Computed values

Task: estimate the r2SCAN with HSE06 band edges result for Sc on the In site in Cu2ScInO4 (P-3m1) (growth conditions giving the lowest defect formation energy).
Answer: defect formation energy at mid-gap 0.12 eV